crystal; space group; system; theory; frequency at which the normalised accumulated lattice thermal conductivity reaches 50% [1/cm]; frequency at which the normalised accumulated lattice thermal conductivity reaches 90% [1/cm]
ZrPtSn; F-43m; at 300 K; r²SCAN; 68; 145
SrCoOSe; P6₃mc, #186; absolute temperature 300 K; r²SCAN; 70; 137
BaTm2S4; Pnma; at 600 K; r²SCAN+rVV10; 43; 105
Mn₂CrTaO₆; R3, #146; absolute temperature 600 K; r²SCAN+U; 51; 186
SrTeS3; Pna21; at 300 K; r²SCAN+rVV10; 31; 196
chalcopyrite CuGaSe₂; I4̄2d, #122; absolute temperature 300 K; r²SCAN; 27; 73
B₂CS; I4̄2d, #122; absolute temperature 300 K; r²SCAN; 202; 405
PrPS; Pnma, #62; absolute temperature 600 K; r²SCAN; 62; 141
SrGa₂Se₄; Cccm, #66; absolute temperature 600 K; r²SCAN+rVV10; 39; 116
Sm₂ReO₅; P4/n, #85; absolute temperature 300 K; r²SCAN; 48; 155
ZnGaON; Pmc2₁, #26; absolute temperature 600 K; r²SCAN; 70; 181
half-Heusler YNiBi; F-43m; at 600 K; r²SCAN; 67; 96